DFT results

| formula | system | functional | remark | result |
|---|---|---|---|---|
| Ta at the (10-12)[1-210] symmetric tilt grain boundary of hcp Ru | one solute atom per 0.69 nm² | RPBE | the same calculation in r2SCAN missed its lab check | segregation energy from a substitutional site in bulk Ru (negative if bound) (most stable site) -0.48 eV |
| amorphous SiO2 with a methylated surface, used as a model of SiOCH, having 2.8 Si-CH3 and 1.4 OH per square nanometer | reaction [C4H12NSi]* + Ru(chd)(CO)3 → [C4H12NSi]Ru(chd)(CO)2* + CO (Ru(chd)(CO)3 = tricarbonyl(1,3-cyclohexadiene)ruthenium) at a full inhibitor layer of bis(dimethylamino)dimethylsilane (bound by SiMe2(NMe2)2 + H* → SiC4H12N* + C2H7N; 0.7 per nm²), 1.45 nm² cell | ωB97M-V//r2SCAN+rVV10 | not checked against measurements; an unconfirmed saddle; one patch of a glass that a learned potential made; the slab may have a lower form | transition-state energy (relative to the separated reactants) 1.11 eV; activation barrier (from the adsorbed state) 1.81 eV |